Within r2SCAN+rVV10, rhombohedral HfLi₂O₆Te [R3] is found to have an E_form of -2.3 eV per atom. Within r2SCAN, orthorhombic Br₃GdN [F222] is found to have a net spin moment of 0.0 Bohr magnetons per atom. Within HSE06, monoclinic Bi₂O₅Si₂ [C2] is found to have a computed energy gap of 1.2 eV. Within HSE06, cubic FNSr₂ [Fd3̄m] is found to have a computed direct band gap of 2.45 eV. Within r2SCAN+U, FeSO4 [Pnma] is found to have a net spin moment of 0.0 Bohr magnetons per atom. tetragonal Pd₂ZnZr [I4/mmm] (nonmagnetic calculation) was studied in r2SCAN, where its computed energy gap equals 0.0 eV. Within r2SCAN+rVV10, ZnSO4 [I-42m] is found to have a net spin moment of 0.0 Bohr magnetons per atom. triclinic As₈P₈Te₄ [P1̄] was studied in r2SCAN, of the electrons alone, at long wavelengths, where its RI equals 2.846 and its optical birefringence equals 0.440. Within r2SCAN+rVV10, tetragonal ordered ZnTe₀.₇₅Se₀.₂₅ [P4̄m2] is found to have an E_form of -0.6 eV per atom. rhombohedral La₂O₁₂Sr₃W₂ [R3̄] was studied in HSE06, where its computed energy gap equals 4.7 eV. Hg3Br5Cl [Cmc21] was studied in r2SCAN+rVV10, where its E_form equals -0.6 eV per atom. triclinic AlH₇LiMn [P1] (nonmagnetic calculation) was studied in r2SCAN, where its ρ equals 1.78 g/cm³ and its energy of cohesion equals 2.60 eV per atom.